Simulation summary

La₂NiGeO₆ (C2/m) / r²SCAN (remark: not the ground state) / largest local magnetic moment (spin contribution) 1.675 μB